{"compound": "BC2N", "space_group": "P2221", "method": "PBE0", "computed minimum vertical band gap [eV]": 4.100}
{"compound": "ordered Hf0.25Zr0.25Ti0.5O2", "space_group": "C222, #21", "method": "GGA-PBE", "computed minimum vertical band gap [eV]": 2.242}
{"compound": "Ca2PI", "space_group": "R-3m, #166", "system": "uniaxial strain ∥ [11-20]: +1.2%", "method": "HSE06@PBE", "computed minimum vertical band gap [eV]": 2.909}
{"compound": "ordered Ba0.5Sr0.5HfO3", "space_group": "P4/mmm, #123", "system": "-1% equibiaxial strain in (001)", "method": "GGA-PBE", "computed minimum vertical band gap [eV]": 3.911}
{"compound": "ordered Ga0.8Al0.2As0.8Sb0.2", "space_group": "Imm2, #44", "system": "-3.6% [001] uniaxial strain, lateral dimensions fixed", "method": "GGA-PBE", "computed minimum vertical band gap [eV]": 0.343}
{"compound": "HfZr2Se6", "space_group": "C2/m, #12", "system": "+2.4% [100] uniaxial strain, lateral dimensions fixed", "method": "rev-vdW-DF2", "remark": "doubtful: the gap is so narrow that the bands may be crossed or inverted", "computed minimum vertical band gap [eV]": 0.440}
{"compound": "ordered AgIn0.5Ga0.5S2", "space_group": "I-4, #82", "method": "mBJ", "computed minimum vertical band gap [eV]": 1.709}
{"compound": "GeSi2N4", "space_group": "P21/m", "system": "+2.4% uniaxial strain along [001]", "method": "PBE0@PBE", "computed minimum vertical band gap [eV]": 5.624}